First-principles data

formula; symmetry; method; remark; E_f [eV per atom]
Ti3Mo3Cu7; R3m; LDA; -; 0.0
LaAlGa2S6; P4/mmm, no. 123; PBE; doubtful: it includes the strain energy of another functional's geometry; -0.5
CsRbZrF6; P3m1; LAK; doubtful: it includes the strain energy of another functional's geometry; -3.8
In3PAs2; I-4m2, no. 119; PBE; -; -0.2